Calculated properties

ordered AlAs0.75P0.25 (#215) by B3LYP (remark: doubtful: it includes the strain energy of another functional's geometry) => ΔE_mix vs. F-43m AlAs and F-43m AlP 6.177 meV per atom
ordered AlAs0.5P0.5 (#115) by PET-OMAD-S+D3(BJ) (machine-learned potential) => ΔE_mix vs. F-43m AlAs and F-43m AlP 4.395 meV per atom